Computed values

Compound  Case  Theory  Remark  Result
hcp Ru(0001) roughened by a half-monolayer strip of its own atoms between two straight steps  step separation ~14.1 Å, 76 Å² surface supercell  r2SCAN + Boltzmann transport  this method missed its lab check  1 − p, with p the Fuchs specularity parameter (0 for specular reflection) 0.452; (ρ_film − ρ0)·t/2 for a thick film with two identical surfaces, averaged over current directions 3.23 μΩ cm nm; (ρ − ρ_bulk)·t per surface of a thick film (current along [11-20], ∥ steps) 1.88 μΩ cm nm; thick-film resistivity increase times thickness per surface for current along [1-100], perpendicular to the steps 4.60 μΩ cm nm
clean, flat Nb-terminated C40-NbSi2(10-10) surface  termination with the outermost layer 0.66 Å above the (Si) layer beneath it, primitive surface unit cell  LAK + Boltzmann transport  the same calculation in r2SCAN missed its lab check on pure metals  1 − p, with p the Fuchs specularity parameter (0 for specular reflection) 0.379; (ρ_film − ρ0)·t/2 for a thick film with two identical surfaces, averaged over current directions 12.19 μΩ cm nm; dρ/d(1/t) per surface in the thick-film limit, J ∥ [1-210] 11.97 μΩ cm nm; dρ/d(1/t) per surface in the thick-film limit, J ∥ [0001] 12.41 μΩ cm nm; unrelaxed 1 − p, with p the Fuchs specularity parameter (0 for specular reflection) 0.421; Δρ·d per surface, thick-film limit, p = 0 32.14 μΩ cm nm